Simulation summary

We ran HSE06 hybrid DFT on NaYOsH6 (space group #216) and found that its Poisson's ratio (Hill) is 0.227, its speed of sound (longitudinal, polycrystalline) is 4.846 km/s, its S-wave velocity of the polycrystalline material is 2.880 km/s and its Debye temperature (elastic) is 446.7 K.